formula; symmetry; case; functional; result
HfZrO4; Pc; Al on Zr's site next to interstitial H, polar orthorhombic phase, Hf and Zr in alternate (001) planes, charge -2, C1 symmetry; PBEsol at r²SCAN's lattice; H–Hf bond length at the defect (96-site supercell, single k-point) 2.014 angstrom
zircon-type HfSiO4; -; H_{i}-V_{O} associate, defect charge -1, C1 point symmetry; PBEsol at r²SCAN's lattice; length of the shortest H–Hf bond at the defect center 1.955 angstrom
monoclinic HfO2; -; H_{i}-F_{O} associate, defect charge -2, O site with CN = 4, C1 point symmetry; DFT (r2SCAN); "length of the shortest H–Hf bond at the defect center 1.922 angstrom; length of the shortest F–Hf bond at the defect center 2.087 angstrom; net spin magnetic moment 0 μB"